{"formula": "HfIrCoAl", "sg": "No. 216", "case": "(110) surface plane, t_film = 4.3 Å", "xc": "r²SCAN", "remark": "doubtful", "workfunction [eV]": 4.12}